Computed values

AlSb (F-43m) with 6.25% of the Al atoms replaced by Ge (1.1×10²¹ cm⁻³), without spin-orbit coupling, r2SCAN+rVV10 cell size and shape kept as before doping, periodically spaced neutral dopants | TASK on r²SCAN geometries (remark: not checked against measurements) | net magnetisation per impurity atom 0.86 μB | site-projected magnetic moment of Ge 0.13 μB | contribution of Ge's neighbours to the magnetic moment 0.34 μB